Calculations on R-type (parallel) bilayer GaSe with the stacking sequence AbbA BccB (under +2% biaxial strain, stacking listed bottom to top, anions in uppercase) with optB86b-vdW (remark: not checked against measurements) yield a valence band maximum with respect to the top-surface vacuum level of -5.579 eV and an EC − E_vac,top of -4.540 eV. Calculations on a GaSe-type Ga2SeTe homobilayer with Se-terminated inner faces and Te-terminated outer faces in AbbA CbbC stacking, Ga pairs in the middle of each layer (stacking notation starts at the bottom, capitals mark anions) with HSE06 on r²SCAN+rVV10 geometries (remark: not checked against measurements) yield a highest valence-band energy minus the top-side vacuum energy, at 0.07 of the way from the Γ point to the K point of -5.419 eV, a fraction of the VBM state localized on layer 1 from the bottom of 50 %, a fraction of the VBM state localized on layer 2 from the bottom of 50 %, a conduction band edge at Γ with respect to the vacuum level above the slab of -3.646 eV, a contribution of layer 1 from the bottom to the conduction band minimum of 50 % and a contribution of layer 2 from the bottom to the conduction band minimum of 50 %. Calculations on monolayer GaSe-type InS on a polar α-In2Se3-type In2S3 monolayer (1×1 InS cells on 1×1 polar-layer cells, polar layer strained, dipole toward the GaSe-type overlayer on its fourfold side) with optB86b-vdW (remark: not checked against measurements) yield a valence band maximum with respect to the top-surface vacuum level of -5.703 eV and an EC − E_vac,top of -4.869 eV. With PBEsol, we obtain for monolayer α-In2Se3-type Ga2SeTe2 whose planes run Te, Ga, Se, Ga, Te from the bottom (relaxation started from the polar configuration with the tetrahedral metal site below the octahedral one) (remark: not checked against measurements; another form is lower than the polar one) a valence band maximum with respect to the top-surface vacuum level of -5.385 eV and an EC − E_vac,top of -4.811 eV. With r²SCAN, we obtain for monolayer α-In2Se3-type Al2Se2Te whose planes run Se, Al, Te, Al, Se from the bottom (relaxation started from the polar configuration with the tetrahedral metal site below the octahedral one) (remark: not checked against measurements; another form is lower than the polar one) a valence band maximum with respect to the top-surface vacuum level of -5.760 eV and an EC − E_vac,top of -4.926 eV. Calculations on an antiparallel bilayer of H-WTe2 on GaS in AbbA CbC stacking (stacking order: bottom → top, anions: uppercase, in-plane lattices: strained to match) with optB86b-vdW (remark: not checked against measurements) yield a valence band maximum with respect to the top-surface vacuum level of -4.894 eV and an EC − E_vac,top of -3.897 eV. Calculations on AbbA/BaC-stacked PtSSe over GaS (S, Pt and Se planes from the bottom up) (stacking order: bottom → top, anions: uppercase, in-plane lattices: strained to match) with rev-vdW-DF2 (remark: not checked against measurements) yield a valence band maximum with respect to the top-surface vacuum level of -5.433 eV and an EC − E_vac,top of -4.288 eV. Calculations on a bilayer of GaSe-type GaInS2 (S-Ga-In-S from the bottom) on GaSe-type GaInS2 (S-In-Ga-S from the bottom) in AbbA BccB stacking (sites lettered from the bottom, anions in capitals) with optB86b-vdW (remark: not checked against measurements) yield a valence band maximum with respect to the top-surface vacuum level of -6.430 eV and an EC − E_vac,top of -4.918 eV. With optB86b-vdW, we obtain for the SeWS/SWSe bilayer of Janus WSSe in the AbA BcB configuration (under +2% biaxial strain, stacking listed bottom to top, anions in uppercase) (remark: not checked against measurements) a valence band maximum with respect to the top-surface vacuum level of -4.662 eV and an EC − E_vac,top of -3.875 eV. With optB86b-vdW, we obtain for a bilayer of MoSSe (S-Mo-Se from the bottom) on MoSSe (Se-Mo-S from the bottom) in AbA BcB stacking (under a vertical pressure of 4 GPa, sites lettered from the bottom, anions in capitals) (remark: not checked against measurements) a valence band maximum with respect to the top-surface vacuum level of -4.567 eV and an EC − E_vac,top of -3.954 eV. Calculations on a parallel bilayer of CdI2 in AbC AbC stacking (sites lettered from the bottom, anions in capitals) with rev-vdW-DF2 with spin-orbit coupling (remark: not checked against measurements) yield an absolute Γ-point VBM position (referenced to the vacuum above) of -6.058 eV, a fraction of the VBM state localized on layer 1 from the bottom of 50 %, a fraction of the VBM state localized on layer 2 from the bottom of 50 %, a CBM at M vs. vacuum (top surface) of -4.125 eV, a contribution of layer 1 from the bottom to the conduction band minimum of 50 % and a contribution of layer 2 from the bottom to the conduction band minimum of 50 %.